When an Al_{Si}-Al_{Si} pair in 4H-SiC (4H polytype, charge 0, spin 1, on the quasi-cubic site of Si and the quasi-cubic site of Si, about Cs symmetry, nucleus: Si with 4 C at 1.83 to 1.90 Å, 1.83 Å from the atom with the most spin) is calculated with DD-PBE0 on HSE06 geometries (remark: the ground state is unsure; probably depends on the cell's size), the local spin population from Voronoi analysis is 0.002 electrons. When S on O's site next to interstitial F in monoclinic HfO2 (P21/c) (charge 0, spin 1/2, on the O site with 3 Hf at a mean 2.08 Å, about C1 symmetry, nucleus: F with 3 Hf at 2.24 to 2.52 Å, 4 O at 2.38 to 2.55 Å and 1 S at 2.54 Å, part of the defect, 2.54 Å from the atom with the most spin) is calculated with r2SCAN on HSE06 geometries (remark: this charge is never the stable one), the local spin population from Voronoi analysis is 0.017 electrons. When Co on Zr's site in monoclinic ZrO2 (P21/c) (charge -1, spin 2, about C1 symmetry, nucleus: Co with 5 O at 1.89 to 2.30 Å, part of the defect and with the most spin) is calculated with DD-PBE0 on HSE06 geometries, the local spin population from Voronoi analysis is 3.165 electrons. When a Ga_{Si}-Cu_{i} pair in low quartz (SiO2) (charge +1, spin 1/2, about C1 symmetry, nucleus: Cu with 4 O at 1.85 to 2.37 Å, part of the defect and with the most spin) is calculated with HSE06 hybrid DFT, the local spin population from Voronoi analysis is 0.769 electrons, the l = 0 projected spin population in the atom's PAW sphere is 0.015 electrons, the PAW-sphere p spin population of the atom is 0.003 electrons and the d-orbital spin population in the atom's PAW sphere is 0.748 electrons. When a Te_{O} center in wurtzite ZnO (P63mc) (charge +1, spin 1/2, about C1 symmetry, nucleus: Te with 4 Zn at 2.51 to 2.64 Å, part of the defect and with the most spin) is calculated with DD-PBE0 on HSE06 geometries, the local spin population from Voronoi analysis is 0.518 electrons. When Cr on Hf's site in HfZrO4 (Pc) (polar orthorhombic phase, Hf and Zr in alternate (001) planes, charge -2, spin 2, about C1 symmetry, nucleus: Hf with 7 O at 2.04 to 2.29 Å, 3.69 Å from the atom with the most spin) is calculated with PBEsol on HSE06 geometries, the local spin population from Voronoi analysis is 0.008 electrons. We ran HSE06 hybrid DFT on interstitial Mn in diamond-cubic Ge (Fd-3m) (at the measured lattice, charge +2, spin 5/2, about Td symmetry, nucleus: Ge with 4 Ge at 2.45 to 2.53 Å and 1 Mn at 2.88 Å, 2.88 Å from the atom with the most spin, mean of 6 alike) and found that its local spin population from Voronoi analysis is 0.027 electrons, its l = 0 projected spin population in the atom's PAW sphere is 0.003 electrons, its PAW-sphere p spin population of the atom is 0.011 electrons and its d-orbital spin population in the atom's PAW sphere is 0.001 electrons. When a Ga_{Ti}-H_{i} pair in rutile TiO2 (charge -1, spin 1/2, about C1 symmetry, nucleus: Ti with 6 O at 1.95 to 2.04 Å, with the most spin) is calculated with HSE06 hybrid DFT, the local spin population from Voronoi analysis is 0.720 electrons, the l = 0 projected spin population in the atom's PAW sphere is 0.007 electrons, the PAW-sphere p spin population of the atom is 0.006 electrons and the d-orbital spin population in the atom's PAW sphere is 0.700 electrons.